{"compound": "wurtzite aluminum nitride", "space_group": "P63mc", "system": "yttrium-on-aluminum substitution adjacent to a boron-on-aluminum substitution, q = 0, point group Cs", "method": "HSE06 at r2SCAN's lattice", "smallest bond length r(B–N) at the defect centre [Å]": 1.470}